Calculated properties

RuCl adsorbed on Al-terminated RuAl(100); rev-vdW-DF2; q_Bader(ads): -2.24 e; adsorbate-induced work function change, one adsorbate per 1.07 nm²: 1.48 eV; highest harmonic vibrational frequency of the adsorbate: 377 cm^-1
H-transfer step from adsorbed CH2CN to the W(110) surface, CH2CN* → CHCN* + H*; RPBE//rev-vdW-DF2; intrinsic activation energy of the surface step, from the adsorbed reactant: 0.92 eV
atomic F adsorbed on GaN(0001), with three Cl for every four top Ga atoms, coverage of 0.95 × 10¹⁴ cm⁻²; RPBE-D3//r2SCAN+rVV10 (remark: not checked against measurements; the slab has an unscreened polarization field; at best metastable, as a reacted form is lower in r2SCAN+rVV10); ΔE_ads (negative means binding): -2.39 eV; binding energy relative to ½ F2 (negative = more stable than ½ F2): -1.41 eV
F-43m phase of SiGe with B-for-Ge substitution at 6.25% of the Ge positions (doping level 1.5×10²¹ cm⁻³), ordered alloy, neutral dopants in a periodic supercell, undoped r2SCAN lattice parameters, without SOC; r2SCAN (remark: not checked against measurements); free-hole count per dopant: 1
layered hexagonal (held flat) Al0.75Sc0.25N with Ga on 16.7% of the cation sites, clamped to the wurtzite phase's (0001) plane at +3% biaxial strain, one quasi-random Al28Sc12Ga8N48 cell; HSE06 on r2SCAN+rVV10 geometries (remark: not checked against measurements); energy referenced to the wurtzite film: 155.2 meV per formula unit
gas-phase reaction AsH2(SiMe3) → AsH + SiHMe3; r2SCAN-D4//PBE0-D3(BJ) (remark: not checked against measurements); ΔH_298K for the reaction: 187.3 kJ mol⁻¹
amorphous In-Ga-Zn oxide (In:Ga:Zn = 2:2:1), O atom (bonded to 2 Ga and 1 Zn; 3.46 Å from the defect) at interstitial H (charge +1; as a hydroxyl; nearest metals Zn at 2.3 Å, In at 2.5 Å, Zn at 2.6 Å, In at 2.6 Å and In at 2.8 Å); HSE06 on r2SCAN geometries (remark: such values missed their lab check; a learned potential made the glass); ¹⁷O quadrupolar coupling constant C_Q: 5.39 MHz
gas-phase reaction [Bi(OMe)3]2 → 2 Bi(OMe)3; ωB97M-V//PBE0-D3(BJ) (remark: not checked against measurements); reaction enthalpy for dissociation at 298 K: 85.5 kJ mol⁻¹; ΔG_r at 298 K and 1 bar: 30 kJ mol⁻¹; ΔG_r at 500 K and 1 bar: -11 kJ mol⁻¹; ΔG_r at 700 K and 1 bar: -53 kJ mol⁻¹